Relaxed structures from a DFT study of these cases, among others:
- the reaction O(surface) + 2 HF(g) → 2 F(surface) + H2O(g) on fluorinated anatase TiO2(101), with 5.2 terminal F and 5.2 bridging F per nm², after replacing 0.9 O per nm² by 2 F each
- the reaction O(surface) + F2(g) → 2 F(surface) + 1/2 O2(g) on fluorinated anatase TiO2(101), with 5.2 terminal F and 5.2 bridging F per nm², after replacing 0.9 O per nm² by 2 F each
- the removal of one surface atom as TiF4(g) on fluorinated anatase TiO2(101), with 5.2 terminal F and 5.2 bridging F per nm², after replacing 0.9 O per nm² by 2 F each
- the reaction O(surface) + 2 HF(g) → 2 F(surface) + H2O(g) on fluorinated anatase TiO2(101), with 5.2 terminal F and 5.2 bridging F per nm², after replacing 1.7 O per nm² by 2 F each
- the reaction O(surface) + F2(g) → 2 F(surface) + 1/2 O2(g) on fluorinated anatase TiO2(101), with 5.2 terminal F and 5.2 bridging F per nm², after replacing 1.7 O per nm² by 2 F each
- the removal of one surface atom as TiF4(g) on fluorinated anatase TiO2(101), with 5.2 terminal F and 5.2 bridging F per nm², after replacing 1.7 O per nm² by 2 F each
- the reaction O(surface) + 2 HF(g) → 2 F(surface) + H2O(g) on fluorinated anatase TiO2(101), with 5.2 terminal F and 5.2 bridging F per nm², after replacing 2.6 O per nm² by 2 F each
- the reaction O(surface) + F2(g) → 2 F(surface) + 1/2 O2(g) on fluorinated anatase TiO2(101), with 5.2 terminal F and 5.2 bridging F per nm², after replacing 2.6 O per nm² by 2 F each

They can include metastable forms and reference structures, such as a clean host or a free molecule. Learned potentials proposed many of the starting structures, and made any amorphous part.

The surface at one coverage (F26O83Ti48), relaxed in r2SCAN+rVV10 with the first 42 atoms held:
157
Lattice="11.3252 0 0 0 10.2475 0 0 0 35" pbc="T T F"
F 3.767 3.546 2.002
F 7.538 3.544 2.002
F 11.314 3.545 2
F 1.879 8.669 2.002
F 5.65 8.667 2.001
F 9.429 8.669 2.001
F 3.764 1.224 3.089
F 7.542 1.224 3.089
F 11.317 1.224 3.089
F 1.877 6.347 3.089
F 5.652 6.347 3.089
F 9.429 6.348 3.089
Ti 3.766 3.128 3.697
Ti 7.542 3.128 3.697
Ti 11.317 3.127 3.695
Ti 1.878 8.25 3.698
Ti 5.652 8.25 3.696
Ti 9.428 8.251 3.696
O 1.878 3.411 3.979
O 5.653 3.412 3.981
O 9.428 3.411 3.98
O 3.765 8.535 3.982
O 7.541 8.535 3.98
O 11.316 8.536 3.98
O 3.765 4.921 4.495
O 7.541 4.921 4.493
O 11.316 4.92 4.493
O 1.878 10.044 4.495
O 5.653 10.044 4.493
O 9.428 10.045 4.494
Ti 3.766 0.142 4.724
Ti 7.541 0.141 4.724
Ti 11.317 0.142 4.724
Ti 1.879 5.265 4.725
Ti 5.654 5.265 4.725
Ti 9.43 5.266 4.725
O 3.767 1.957 5.402
O 7.542 1.957 5.403
O 11.316 1.958 5.403
O 1.879 7.081 5.402
O 5.655 7.081 5.403
O 9.43 7.081 5.403
O 1.878 4.922 6.564
O 5.652 4.924 6.566
O 9.431 4.924 6.565
O 3.764 10.048 6.569
O 7.54 10.049 6.567
O 11.318 10.048 6.569
Ti 3.761 1.681 7.272
Ti 7.541 1.672 7.264
Ti 11.322 1.681 7.272
Ti 1.878 6.798 7.273
Ti 5.651 6.804 7.265
Ti 9.431 6.804 7.265
O 1.879 2.023 7.464
O 5.654 2.024 7.464
O 9.429 2.023 7.464
O 3.766 7.154 7.464
O 7.541 7.152 7.461
O 11.316 7.154 7.464
O 3.765 3.504 8.027
O 7.541 3.502 8.027
O 11.318 3.504 8.027
O 1.879 8.629 8.039
O 5.651 8.629 8.03
O 9.431 8.629 8.03
Ti 1.879 3.869 8.221
Ti 5.655 3.853 8.212
Ti 9.427 3.853 8.211
Ti 3.766 8.994 8.208
Ti 7.541 8.974 8.224
Ti 11.316 8.994 8.208
O 3.766 0.589 8.915
O 7.542 0.586 8.911
O 11.317 0.589 8.914
O 1.879 5.707 8.898
O 5.659 5.709 8.9
O 9.423 5.709 8.899
O 5.649 3.549 10.089
O 9.435 3.549 10.088
O 1.879 3.554 10.095
O 3.77 8.684 10.096
O 7.541 8.67 10.088
O 11.312 8.684 10.096
Ti 0.005 0.291 10.805
Ti 3.754 0.291 10.805
Ti 7.542 0.267 10.776
Ti 1.878 5.39 10.8
Ti 5.652 5.408 10.768
Ti 9.43 5.408 10.767
O 3.768 5.765 10.943
O 11.314 5.765 10.943
O 1.879 0.644 10.976
O 5.653 0.63 10.985
O 9.431 0.631 10.984
O 7.541 5.755 10.958
O 7.542 2.11 11.529
O 1.878 7.245 11.515
O 5.65 7.237 11.529
O 9.431 7.237 11.528
O 3.765 2.117 11.551
O 11.318 2.118 11.55
Ti 5.66 2.454 11.727
Ti 9.423 2.455 11.727
Ti 3.762 7.599 11.689
Ti 11.319 7.599 11.688
Ti 1.879 2.494 11.762
Ti 7.541 7.56 11.757
O 5.669 4.341 12.424
O 9.41 4.341 12.422
O 1.878 4.37 12.434
O 7.543 9.438 12.423
O 0.015 9.449 12.451
O 3.744 9.448 12.452
O 1.879 2.215 13.62
O 5.661 2.177 13.6
O 9.424 2.179 13.6
O 3.759 7.19 13.556
O 11.322 7.192 13.555
O 7.541 7.255 13.602
Ti 5.652 3.991 14.247
Ti 9.428 3.993 14.246
Ti 1.877 3.834 14.294
Ti 7.544 9.124 14.259
Ti 3.814 9.27 14.337
Ti 11.272 9.271 14.336
O 0.01 4.398 14.403
O 3.744 4.394 14.407
O 7.54 4.344 14.501
F 1.88 9.043 14.487
O 5.674 9.395 14.499
O 9.412 9.395 14.502
O 3.827 0.655 15.014
O 7.544 0.693 14.97
O 11.261 0.657 15.01
O 5.653 5.828 15.085
O 9.426 5.829 15.084
Ti 3.797 6.209 15.072
Ti 11.283 6.21 15.071
Ti 5.641 1.001 15.315
Ti 9.447 1.003 15.315
O 1.877 5.956 15.346
Ti 7.54 6.125 15.344
F 5.612 2.91 15.899
F 9.47 2.913 15.898
F 3.848 8.004 15.894
F 7.541 8.014 15.913
F 11.237 8.005 15.893
F 1.866 3.572 16.217
F 5.72 0.575 17.008
F 9.377 0.582 17.009
F 0.03 5.458 16.978
F 3.721 5.454 16.979
F 7.54 5.69 17.037
Ti 1.875 5.281 17.4
F 1.875 6.868 18.119
F 1.877 4.22 18.774

The surface at one coverage (F28O82Ti48), relaxed in r2SCAN+rVV10 with the first 42 atoms held:
158
Lattice="11.3252 0 0 0 10.2475 0 0 0 35" pbc="T T F"
F 3.767 3.546 2.002
F 7.538 3.544 2.002
F 11.314 3.545 2
F 1.879 8.669 2.002
F 5.65 8.667 2.001
F 9.429 8.669 2.001
F 3.764 1.224 3.089
F 7.542 1.224 3.089
F 11.317 1.224 3.089
F 1.877 6.347 3.089
F 5.652 6.347 3.089
F 9.429 6.348 3.089
Ti 3.766 3.128 3.697
Ti 7.542 3.128 3.697
Ti 11.317 3.127 3.695
Ti 1.878 8.25 3.698
Ti 5.652 8.25 3.696
Ti 9.428 8.251 3.696
O 1.878 3.411 3.979
O 5.653 3.412 3.981
O 9.428 3.411 3.98
O 3.765 8.535 3.982
O 7.541 8.535 3.98
O 11.316 8.536 3.98
O 3.765 4.921 4.495
O 7.541 4.921 4.493
O 11.316 4.92 4.493
O 1.878 10.044 4.495
O 5.653 10.044 4.493
O 9.428 10.045 4.494
Ti 3.766 0.142 4.724
Ti 7.541 0.141 4.724
Ti 11.317 0.142 4.724
Ti 1.879 5.265 4.725
Ti 5.654 5.265 4.725
Ti 9.43 5.266 4.725
O 3.767 1.957 5.402
O 7.542 1.957 5.403
O 11.316 1.958 5.403
O 1.879 7.081 5.402
O 5.655 7.081 5.403
O 9.43 7.081 5.403
O 1.878 4.926 6.564
O 5.655 4.925 6.569
O 9.427 4.925 6.568
O 3.766 10.048 6.566
O 7.541 10.048 6.569
O 11.316 10.048 6.567
Ti 3.763 1.685 7.268
Ti 7.541 1.677 7.265
Ti 11.319 1.685 7.268
Ti 1.878 6.797 7.269
Ti 5.654 6.798 7.266
Ti 9.429 6.798 7.266
O 1.879 2.026 7.464
O 5.655 2.026 7.463
O 9.428 2.026 7.463
O 3.768 7.152 7.462
O 7.541 7.151 7.465
O 11.314 7.152 7.463
O 3.768 3.506 8.027
O 7.541 3.503 8.032
O 11.314 3.505 8.028
O 1.879 8.63 8.029
O 5.654 8.627 8.032
O 9.429 8.627 8.032
Ti 1.878 3.865 8.228
Ti 5.655 3.854 8.222
Ti 9.428 3.854 8.222
Ti 3.767 8.986 8.203
Ti 7.541 8.98 8.22
Ti 11.316 8.987 8.204
O 3.772 0.589 8.904
O 7.541 0.59 8.91
O 11.31 0.589 8.904
O 1.879 5.719 8.899
O 5.66 5.707 8.908
O 9.423 5.707 8.908
O 5.656 3.55 10.1
O 9.427 3.549 10.1
O 1.878 3.563 10.082
O 3.764 8.681 10.091
O 7.542 8.68 10.097
O 11.319 8.681 10.091
Ti 0.003 0.302 10.782
Ti 3.755 0.303 10.782
Ti 7.541 0.286 10.779
Ti 1.878 5.404 10.793
Ti 5.659 5.399 10.779
Ti 9.424 5.399 10.779
O 1.879 0.646 10.954
O 5.655 0.644 10.975
O 9.427 0.643 10.975
O 3.771 5.777 10.959
O 7.541 5.756 10.978
O 11.311 5.777 10.96
O 3.768 2.12 11.542
O 11.315 2.12 11.542
O 5.663 7.244 11.518
O 9.42 7.243 11.518
O 7.541 2.111 11.567
O 1.879 7.242 11.571
Ti 3.774 7.6 11.692
Ti 7.541 7.585 11.738
Ti 11.307 7.601 11.693
Ti 1.879 2.485 11.771
Ti 5.653 2.456 11.757
Ti 9.429 2.456 11.757
O 5.666 4.34 12.439
O 9.416 4.339 12.439
O 1.879 4.363 12.399
O 3.761 9.476 12.428
O 7.541 9.459 12.434
O 11.322 9.476 12.429
O 1.878 2.237 13.6
O 5.631 2.175 13.627
O 9.451 2.175 13.628
O 3.864 7.313 13.586
O 7.542 7.3 13.625
O 11.22 7.312 13.586
Ti 1.878 3.899 14.26
Ti 5.649 4.026 14.281
Ti 9.432 4.025 14.281
Ti 0.089 9.132 14.259
Ti 3.675 9.131 14.257
Ti 7.542 9.115 14.262
O 3.763 4.381 14.446
O 11.319 4.382 14.445
O 1.88 9.202 14.44
O 7.541 4.374 14.51
O 5.673 9.531 14.508
O 9.408 9.531 14.507
O 1.879 5.992 14.774
F 3.777 0.711 15.03
F 11.306 0.711 15.029
O 7.541 0.783 15.113
O 5.634 5.833 15.122
O 9.449 5.833 15.121
Ti 0.041 6.176 15.166
Ti 3.708 6.175 15.167
Ti 5.698 1.018 15.322
Ti 9.383 1.017 15.321
Ti 7.537 6.135 15.367
F 5.631 2.94 15.914
F 9.451 2.94 15.914
F 3.835 8.012 15.901
F 7.54 8.04 15.927
F 11.248 8.014 15.901
F 1.877 3.551 16.153
F 0.457 5.649 16.921
F 3.299 5.647 16.924
F 5.558 0.607 17.011
F 9.525 0.607 17.01
F 7.543 5.707 17.056
Ti 1.877 4.46 17.993
F 0.528 3.469 18.478
F 3.222 3.466 18.48
F 1.877 5.721 19.194

The surface at one coverage (F30O81Ti48), relaxed in r2SCAN+rVV10 with the first 42 atoms held:
159
Lattice="11.3252 0 0 0 10.2475 0 0 0 35" pbc="T T F"
F 3.767 3.546 2.002
F 7.538 3.544 2.002
F 11.314 3.545 2
F 1.879 8.669 2.002
F 5.65 8.667 2.001
F 9.429 8.669 2.001
F 3.764 1.224 3.089
F 7.542 1.224 3.089
F 11.317 1.224 3.089
F 1.877 6.347 3.089
F 5.652 6.347 3.089
F 9.429 6.348 3.089
Ti 3.766 3.128 3.697
Ti 7.542 3.128 3.697
Ti 11.317 3.127 3.695
Ti 1.878 8.25 3.698
Ti 5.652 8.25 3.696
Ti 9.428 8.251 3.696
O 1.878 3.411 3.979
O 5.653 3.412 3.981
O 9.428 3.411 3.98
O 3.765 8.535 3.982
O 7.541 8.535 3.98
O 11.316 8.536 3.98
O 3.765 4.921 4.495
O 7.541 4.921 4.493
O 11.316 4.92 4.493
O 1.878 10.044 4.495
O 5.653 10.044 4.493
O 9.428 10.045 4.494
Ti 3.766 0.142 4.724
Ti 7.541 0.141 4.724
Ti 11.317 0.142 4.724
Ti 1.879 5.265 4.725
Ti 5.654 5.265 4.725
Ti 9.43 5.266 4.725
O 3.767 1.957 5.402
O 7.542 1.957 5.403
O 11.316 1.958 5.403
O 1.879 7.081 5.402
O 5.655 7.081 5.403
O 9.43 7.081 5.403
O 1.881 4.927 6.567
O 5.653 4.925 6.57
O 9.429 4.928 6.56
O 3.764 10.049 6.571
O 7.539 10.047 6.567
O 11.318 10.047 6.569
Ti 0 1.685 7.27
Ti 3.764 1.675 7.266
Ti 7.539 1.678 7.265
Ti 1.878 6.796 7.27
Ti 5.649 6.796 7.265
Ti 9.431 6.811 7.26
O 1.883 2.021 7.467
O 5.653 2.022 7.466
O 9.429 2.023 7.463
O 3.765 7.154 7.464
O 7.537 7.152 7.461
O 11.318 7.16 7.46
O 3.768 3.502 8.029
O 7.538 3.502 8.027
O 11.322 3.506 8.016
O 1.878 8.629 8.043
O 5.65 8.626 8.035
O 9.429 8.631 8.036
Ti 9.43 3.849 8.207
Ti 1.884 3.864 8.233
Ti 5.652 3.851 8.228
Ti 3.764 8.983 8.229
Ti 7.535 8.977 8.212
Ti 11.319 8.995 8.207
O 3.775 0.59 8.918
O 7.537 0.583 8.906
O 11.323 0.59 8.911
O 1.881 5.713 8.906
O 5.64 5.703 8.913
O 9.429 5.726 8.883
O 5.647 3.545 10.107
O 1.884 3.559 10.095
O 9.444 3.573 10.064
O 3.764 8.681 10.108
O 7.53 8.67 10.092
O 11.317 8.687 10.105
Ti 9.43 5.424 10.74
Ti 0.002 0.312 10.798
Ti 3.762 0.284 10.787
Ti 7.551 0.279 10.772
Ti 1.883 5.392 10.797
Ti 5.639 5.384 10.78
O 7.527 5.768 10.937
O 1.886 0.634 10.979
O 5.659 0.614 10.997
O 9.431 0.631 10.963
O 3.767 5.764 10.973
O 11.317 5.776 10.966
O 7.537 2.116 11.495
O 11.321 2.128 11.524
O 1.881 7.246 11.536
O 5.642 7.235 11.528
O 9.427 7.242 11.546
O 3.779 2.104 11.576
Ti 9.422 2.46 11.734
Ti 3.767 7.583 11.749
Ti 7.528 7.56 11.709
Ti 11.317 7.608 11.682
Ti 5.665 2.43 11.772
Ti 1.889 2.47 11.786
O 1.934 4.357 12.434
O 9.357 4.388 12.368
O 7.583 9.449 12.441
O 5.63 4.311 12.464
O 3.769 9.466 12.459
O 11.314 9.486 12.468
O 9.399 2.251 13.548
O 5.744 2.115 13.639
O 1.844 2.208 13.608
O 7.448 7.241 13.587
O 0.048 7.297 13.583
O 3.778 7.305 13.628
Ti 9.415 3.979 14.154
O 11.303 4.47 14.243
Ti 7.509 9.011 14.227
Ti 1.861 3.877 14.275
Ti 5.636 3.998 14.299
Ti 0.137 9.148 14.297
Ti 3.697 9.116 14.278
F 9.417 8.934 14.392
O 7.554 4.292 14.543
O 1.884 9.331 14.495
O 5.718 9.514 14.475
O 3.73 4.268 14.593
O 9.416 5.878 15.049
F 3.899 0.699 15.084
O 5.639 5.779 15.055
O 1.876 5.878 15.085
Ti 11.324 6.164 15.084
F 10.837 0.515 15.174
O 7.745 0.591 15.224
Ti 5.84 0.985 15.33
Ti 3.728 6.107 15.349
Ti 7.562 6.069 15.372
F 5.71 2.868 15.933
F 9.801 3.049 15.943
F 0.01 7.954 15.92
F 3.861 8.034 15.918
F 7.466 7.956 15.922
F 1.313 3.224 16.077
Ti 9.217 1.013 16.35
F 11.297 5.262 16.887
F 5.675 0.54 17.01
F 7.551 5.602 17.052
F 3.748 5.727 17.054
F 9.385 9.723 17.129
F 10.905 1.619 17.509
F 8.227 1.816 17.533
Ti 11.302 3.45 17.562
F 9.939 3.864 18.555
F 1.244 3.479 18.733

The surface at one coverage (F30O81Ti48), relaxed in r2SCAN+rVV10 with the first 42 atoms held:
159
Lattice="11.3252 0 0 0 10.2475 0 0 0 35" pbc="T T F"
F 3.767 3.546 2.002
F 7.538 3.544 2.002
F 11.314 3.545 2
F 1.879 8.669 2.002
F 5.65 8.667 2.001
F 9.429 8.669 2.001
F 3.764 1.224 3.089
F 7.542 1.224 3.089
F 11.317 1.224 3.089
F 1.877 6.347 3.089
F 5.652 6.347 3.089
F 9.429 6.348 3.089
Ti 3.766 3.128 3.697
Ti 7.542 3.128 3.697
Ti 11.317 3.127 3.695
Ti 1.878 8.25 3.698
Ti 5.652 8.25 3.696
Ti 9.428 8.251 3.696
O 1.878 3.411 3.979
O 5.653 3.412 3.981
O 9.428 3.411 3.98
O 3.765 8.535 3.982
O 7.541 8.535 3.98
O 11.316 8.536 3.98
O 3.765 4.921 4.495
O 7.541 4.921 4.493
O 11.316 4.92 4.493
O 1.878 10.044 4.495
O 5.653 10.044 4.493
O 9.428 10.045 4.494
Ti 3.766 0.142 4.724
Ti 7.541 0.141 4.724
Ti 11.317 0.142 4.724
Ti 1.879 5.265 4.725
Ti 5.654 5.265 4.725
Ti 9.43 5.266 4.725
O 3.767 1.957 5.402
O 7.542 1.957 5.403
O 11.316 1.958 5.403
O 1.879 7.081 5.402
O 5.655 7.081 5.403
O 9.43 7.081 5.403
O 1.88 4.921 6.567
O 5.653 4.921 6.569
O 9.427 4.926 6.572
O 3.765 10.045 6.554
O 7.544 10.049 6.568
O 11.313 10.049 6.567
Ti -0.001 1.684 7.264
Ti 3.759 1.668 7.284
Ti 7.542 1.686 7.264
Ti 1.888 6.796 7.278
Ti 5.641 6.81 7.267
Ti 9.43 6.8 7.264
O 1.877 2.027 7.465
O 5.656 2.033 7.465
O 9.429 2.035 7.463
O 3.766 7.137 7.457
O 7.544 7.154 7.462
O 11.313 7.152 7.462
O 3.767 3.504 8.04
O 7.542 3.505 8.04
O 11.316 3.506 8.036
O 1.878 8.629 8.016
O 5.654 8.63 8.017
O 9.428 8.627 8.041
Ti 1.878 3.882 8.221
Ti 5.652 3.863 8.203
Ti 9.432 3.855 8.227
Ti 3.763 9.01 8.209
Ti 7.541 8.975 8.203
Ti 11.319 8.977 8.207
O 3.772 0.566 8.895
O 7.55 0.59 8.901
O 11.304 0.587 8.901
O 1.856 5.707 8.913
O 5.674 5.715 8.906
O 9.429 5.715 8.915
O 1.88 3.548 10.094
O 5.652 3.56 10.104
O 9.431 3.56 10.109
O 3.761 8.625 10.058
O 0.013 8.678 10.096
O 7.524 8.682 10.097
Ti 0.005 0.3 10.763
Ti 7.551 0.302 10.759
Ti 1.921 5.4 10.838
Ti 5.6 5.446 10.778
Ti 9.429 5.419 10.777
Ti 3.754 0.232 10.861
O 1.874 0.644 10.949
O 3.765 5.742 10.906
O 5.661 0.656 10.958
O 9.43 0.655 10.964
O 7.537 5.778 10.984
O 11.317 5.768 10.994
O 7.548 2.125 11.535
O 11.311 2.125 11.532
O 9.429 7.252 11.532
O 3.769 2.104 11.585
O 1.887 7.24 11.58
O 5.642 7.249 11.574
Ti 1.885 2.499 11.713
Ti 5.649 2.467 11.672
Ti 0.001 7.577 11.713
Ti 7.535 7.576 11.706
Ti 9.435 2.459 11.753
Ti 3.759 7.736 11.759
O 1.913 4.315 12.445
O 9.412 4.346 12.446
O 5.629 4.356 12.446
O 3.767 9.418 12.363
O 7.581 9.489 12.429
O 11.273 9.484 12.427
F 3.76 6.928 13.514
O 1.795 2.13 13.58
O 5.739 2.177 13.597
O 9.43 2.181 13.647
O 7.574 7.327 13.614
O 11.301 7.322 13.616
Ti 7.622 9.12 14.22
Ti 11.309 9.126 14.227
Ti 9.424 4.048 14.267
Ti 5.625 4.067 14.252
F 1.816 9.512 14.33
F 5.706 9.558 14.311
Ti 1.886 3.962 14.397
O 7.535 4.371 14.549
O 11.31 4.391 14.507
O 9.436 9.528 14.514
O 3.777 4.308 14.575
F 3.78 1.063 14.788
O 5.645 5.864 15.048
O 7.509 0.723 15.148
O 1.891 5.843 15.095
O 9.421 5.887 15.051
O 0.014 0.707 15.183
Ti 5.719 1.096 15.151
Ti 1.872 1.211 15.251
Ti 0 6.158 15.337
Ti 7.537 6.158 15.349
Ti 9.489 1.07 15.376
Ti 3.756 6.187 15.406
O 1.841 2.834 15.916
F 5.695 2.819 15.947
F 9.453 2.947 15.942
F 3.767 8.016 15.875
F 0.062 8.076 15.901
F 7.442 8.089 15.891
F 2.454 0.128 16.73
F 5.139 0.216 16.719
F 7.549 5.772 17.047
F 11.277 5.753 17.032
F 9.381 0.635 17.063
F 3.802 5.646 17.059
Ti 3.788 9.166 17.715
F 5.19 8.177 18.057
F 2.47 8.114 18.167
F 3.813 0.017 19.062

The surface at one coverage (F32O80Ti48), relaxed in r2SCAN+rVV10 with the first 42 atoms held:
160
Lattice="11.3252 0 0 0 10.2475 0 0 0 35" pbc="T T F"
F 3.767 3.546 2.002
F 7.538 3.544 2.002
F 11.314 3.545 2
F 1.879 8.669 2.002
F 5.65 8.667 2.001
F 9.429 8.669 2.001
F 3.764 1.224 3.089
F 7.542 1.224 3.089
F 11.317 1.224 3.089
F 1.877 6.347 3.089
F 5.652 6.347 3.089
F 9.429 6.348 3.089
Ti 3.766 3.128 3.697
Ti 7.542 3.128 3.697
Ti 11.317 3.127 3.695
Ti 1.878 8.25 3.698
Ti 5.652 8.25 3.696
Ti 9.428 8.251 3.696
O 1.878 3.411 3.979
O 5.653 3.412 3.981
O 9.428 3.411 3.98
O 3.765 8.535 3.982
O 7.541 8.535 3.98
O 11.316 8.536 3.98
O 3.765 4.921 4.495
O 7.541 4.921 4.493
O 11.316 4.92 4.493
O 1.878 10.044 4.495
O 5.653 10.044 4.493
O 9.428 10.045 4.494
Ti 3.766 0.142 4.724
Ti 7.541 0.141 4.724
Ti 11.317 0.142 4.724
Ti 1.879 5.265 4.725
Ti 5.654 5.265 4.725
Ti 9.43 5.266 4.725
O 3.767 1.957 5.402
O 7.542 1.957 5.403
O 11.316 1.958 5.403
O 1.879 7.081 5.402
O 5.655 7.081 5.403
O 9.43 7.081 5.403
O 1.878 4.926 6.563
O 5.656 4.923 6.569
O 9.426 4.923 6.568
O 3.764 10.047 6.568
O 11.319 10.047 6.568
O 7.541 10.05 6.562
Ti 3.766 1.677 7.268
Ti 7.541 1.681 7.271
Ti 11.317 1.677 7.268
Ti 1.879 6.805 7.272
Ti 5.655 6.801 7.269
Ti 9.428 6.801 7.269
O 1.879 2.024 7.464
O 5.653 2.029 7.463
O 9.43 2.029 7.463
O 7.541 7.148 7.465
O 3.767 7.152 7.462
O 11.315 7.152 7.463
O 3.768 3.504 8.025
O 7.541 3.505 8.038
O 11.315 3.504 8.026
O 1.879 8.629 8.038
O 5.652 8.628 8.026
O 9.43 8.628 8.025
Ti 1.878 3.865 8.208
Ti 5.651 3.859 8.217
Ti 9.431 3.859 8.217
Ti 3.768 8.983 8.216
Ti 7.541 8.99 8.207
Ti 11.313 8.983 8.217
O 3.774 0.583 8.907
O 7.541 0.596 8.9
O 11.309 0.583 8.907
O 1.879 5.72 8.901
O 5.646 5.706 8.908
O 9.437 5.706 8.908
O 1.879 3.562 10.067
O 5.651 3.551 10.104
O 9.431 3.551 10.104
O 3.768 8.675 10.104
O 7.542 8.686 10.067
O 11.314 8.675 10.104
Ti 0.001 0.284 10.785
Ti 3.757 0.284 10.785
Ti 7.542 0.279 10.788
Ti 1.879 5.403 10.788
Ti 5.664 5.407 10.785
Ti 9.419 5.407 10.785
O 1.879 0.629 10.942
O 7.541 5.753 10.942
O 5.651 0.64 10.98
O 9.431 0.639 10.98
O 3.769 5.763 10.98
O 11.314 5.763 10.98
O 3.761 2.123 11.495
O 11.322 2.123 11.495
O 5.659 7.247 11.495
O 9.424 7.247 11.495
O 7.541 2.108 11.585
O 1.879 7.232 11.585
Ti 1.879 2.474 11.706
Ti 5.65 2.459 11.73
Ti 9.432 2.46 11.73
Ti 3.77 7.584 11.73
Ti 7.541 7.598 11.706
Ti 11.313 7.583 11.73
O 1.879 4.336 12.387
O 7.541 9.46 12.387
O 5.709 4.342 12.459
O 9.374 4.342 12.459
O 0.046 9.466 12.459
O 3.711 9.466 12.459
O 5.515 2.138 13.595
O 9.568 2.138 13.595
O 1.879 2.182 13.568
O 3.906 7.262 13.594
O 7.541 7.306 13.568
O 11.177 7.262 13.594
Ti 1.879 3.81 14.218
Ti 7.541 8.934 14.218
Ti 5.589 4.061 14.3
Ti 9.494 4.061 14.3
Ti 3.831 9.184 14.3
Ti 11.251 9.184 14.3
O 0.029 4.379 14.394
O 3.728 4.38 14.394
O 5.692 9.503 14.394
O 9.391 9.503 14.394
F 7.541 3.916 14.467
F 1.879 9.039 14.467
F 7.542 0.889 14.723
F 1.879 6.013 14.723
O 3.807 0.584 15.159
O 11.276 0.584 15.159
Ti 5.511 1.057 15.179
Ti 9.572 1.057 15.179
O 5.613 5.708 15.158
O 9.47 5.708 15.159
Ti 3.909 6.18 15.179
Ti 11.174 6.181 15.179
F 5.551 2.894 15.906
F 9.532 2.894 15.906
F 3.869 8.018 15.906
F 11.214 8.018 15.906
F 1.879 3.534 16.11
F 7.541 8.658 16.109
F 6.161 0.512 16.86
F 8.922 0.512 16.86
F 0.499 5.636 16.86
F 3.259 5.636 16.86
Ti 1.879 4.459 17.951
Ti 7.542 9.583 17.951
F 0.529 3.46 18.422
F 3.229 3.46 18.422
F 6.191 8.583 18.422
F 8.892 8.583 18.422
F 7.542 0.579 19.167
F 1.879 5.704 19.167
